MS2 run on Cd2Al2S4Se (P-3m1) (remark: doubtful: it includes the strain energy of another functional's geometry) finished: ΔEf = -0.88 eV atom⁻¹
mBEEF run on NbRu6Si5 (Cmmm) (remark: doubtful: it includes the strain energy of another functional's geometry) finished: ΔEf = -0.60 eV atom⁻¹